Task: estimate the PBEsol result for tetragonal Ru2CuAl [P4/mmm, No. 123].
Answer: volume 12.8 Å³ per atom

Q: What does PBEsol give for Mg substituting for Co in Co3Si [P63/mmc] (1 in 18)?
A: The density of states within about 0.4 eV of the Fermi level is 1.323 states/eV per atom.

Q: What does r2SCAN give for a neutral bismuth self-interstitial (Bi_i) in monoclinic Y4BiAs2Se [P2/m, No. 10] (32-atom cell, from the pure elements)?
A: The formation energy is 3.73 eV.

Task: estimate the r2SCAN+SOC result for the (101) facet of tetragonal Y5Ru4Ga [P4/mmm, No. 123] (13.3 Å film) (remark: doubtful).
Answer: density of states within about 0.2 eV of the Fermi level 0.617 states/eV per atom